Computed values

Compound & Symmetry & Functional & Result \\
\hline
CaPdH2 & P4/mmm & r2SCAN meta-GGA & logarithmic moment ω_log of the Eliashberg spectral function at the r2SCAN level 40.7 meV; λ_L (clean limit, r2SCAN) 39 nm; r2SCAN superconducting coherence length in the clean limit 1427 nm; relative width of the superconducting gap distribution on the Fermi surface (r2SCAN functional) 123 %; λ_ep⟨(ħω)²⟩ with the r²SCAN functional 2180 meV² \\
ScMo2B4 & Immm & r2SCAN meta-GGA & logarithmic moment ω_log of the Eliashberg spectral function at the r2SCAN level 29.4 meV; λ_L (clean limit, r2SCAN) 52 nm; r2SCAN superconducting coherence length in the clean limit 901 nm; relative width of the superconducting gap distribution on the Fermi surface (r2SCAN functional) 102 %; λ_ep⟨(ħω)²⟩ with the r²SCAN functional 683 meV² \\
YScB4 & P6/mmm & r2SCAN meta-GGA & logarithmic moment ω_log of the Eliashberg spectral function at the r2SCAN level 44.9 meV; λ_L (clean limit, r2SCAN) 44 nm; r2SCAN superconducting coherence length in the clean limit 1566 nm; λ_ep⟨(ħω)²⟩ with the r²SCAN functional 1101 meV² \\
TiVMoB2 & Pmc21 & r2SCAN meta-GGA & logarithmic moment ω_log of the Eliashberg spectral function at the r2SCAN level 37.3 meV; λ_ep⟨(ħω)²⟩ with the r²SCAN functional 297 meV² \\